Calculations on dissociative electron attachment to gas-phase In(CF3)2 producing In(CF3)⁻ and CF3 with B2GP-PLYP-D3(BJ)//ωB97X-D3(BJ) (remark: not checked against measurements) yield a 0 K thermochemical limit for the reaction of 0.00 eV.
With r2SCAN-D4//ωB97X-D3(BJ), we obtain for the reaction GaH(OH2)(g) + e⁻ → GaH⁻(g) + H2O⁺(g) + e⁻ (remark: not checked against measurements) a 0 K thermochemical limit for the reaction of 12.36 eV.
Calculations on the gas-phase ion-pair formation e⁻ + AlCl(NH2) → Al(NH2)⁺ + Cl⁻ + e⁻ with PBE0-D3(BJ)//ωB97X-D3(BJ) (remark: not checked against measurements) yield a 0 K thermochemical limit for the reaction of 8.24 eV.
Calculations on the gas-phase dissociative ionization e⁻ + SnEt2Cl → SnEtCl⁺ + C2H5 + 2 e⁻ with B2GP-PLYP-D3(BJ)//ωB97X-D3(BJ) (remark: not checked against measurements) yield a 0 K thermochemical limit for the reaction of 9.26 eV.
With r2SCAN-D4//ωB97X-D3(BJ), we obtain for the gas-phase DEA channel Ru(NH2) + e⁻ → Ru⁻ + NH2 (remark: not checked against measurements; an atom's spin-orbit lowering may be too small) a 0 K thermochemical limit for the reaction of 1.85 eV.
With B2GP-PLYP-D3(BJ)//ωB97X-D3(BJ), we obtain for the gas-phase dissociative ionization e⁻ + TeCl(OiPr) → TeCl⁺ + OiPr + 2 e⁻ (remark: not checked against measurements) a 0 K thermochemical limit for the reaction of 11.17 eV.
Calculations on the gas-phase dissociative electron attachment e⁻ + Sn(OH)(dmamp) → Sn(dmamp)⁻ (rearranged) + OH (dmamp: 1-dimethylamino-2-methyl-2-propoxo) with ωB97M-V//ωB97X-D3(BJ) (remark: not checked against measurements) yield a 0 K thermochemical limit for the reaction of 3.78 eV.
Calculations on the gas-phase ion-pair formation e⁻ + SOBr2 → SOBr⁺ + Br⁻ + e⁻ with CCSD(T)//ωB97X-D3(BJ) (remark: not checked against measurements) yield a 0 K thermochemical limit for the reaction of 7.62 eV.
Calculations on the gas-phase dissociative electron attachment e⁻ + PH2(OiPr) → PH2⁻ + OiPr with ωB97M-V//ωB97X-D3(BJ) (remark: not checked against measurements) yield a 0 K thermochemical limit for the reaction of 2.20 eV.
With CCSD(T)//ωB97X-D3(BJ), we obtain for the gas-phase dissociative ionization e⁻ + MeNHNH2 → NHMe⁺ (rearranged) + NH2 + 2 e⁻ (parent molecule: methylhydrazine) a 0 K thermochemical limit for the reaction of 8.61 eV.
With B2GP-PLYP-D3(BJ)//ωB97X-D3(BJ), we obtain for the gas-phase dissociative electron attachment e⁻ + SnCl(NMe2) → Sn(NMe2)⁻ + Cl (remark: not checked against measurements) a 0 K thermochemical limit for the reaction of 3.53 eV.
Calculations on the gas-phase dissociative electron attachment e⁻ + ZrCp(NH2) → ZrCp⁻ + NH2 with ωB97M-V//ωB97X-D3(BJ) (remark: not checked against measurements; spin-contaminated) yield a 0 K thermochemical limit for the reaction of 3.78 eV.